Calculated properties

Q: What does transition-state theory on r2SCAN+rVV10 give for tricarbonyl(trimethylenemethane)ruthenium adsorbed on a full inhibitor layer of phenol (bound by phenol → C6H5O* + ½ H2; 2.5 per nm²) on Ru(0001) (clean surface) (A = 1.57 nm² per cell) (remark: not checked against measurements; with estimated vibrations)?
A: The Ea(molecular desorption, 250 °C) in the Arrhenius rate law is 0.51 eV, the log10 of the prefactor of molecular desorption in s⁻¹ at 250 °C is 17.6, the decadic logarithm of the molecular desorption rate constant in s⁻¹ at 150 °C is 11.4 and the decadic logarithm of the molecular desorption rate constant in s⁻¹ at 250 °C is 12.6.